Simulation summary

r2SCAN gives Cl on the Si sublattice at the Σ3 (112)[1-10] symmetric tilt GB of CaF2-type CoSi2 (site of lowest segregation energy, one solute atom per 1.04 nm²) a nearest Co neighbor distance of the Cl solute of 2.23 Å, a nearest Si neighbor distance of the Cl solute of 2.63 Å, a Bader partial charge of the Cl impurity atom of -0.58 e and an atomic volume of the Cl solute (Voronoi) of 17.3 Å³.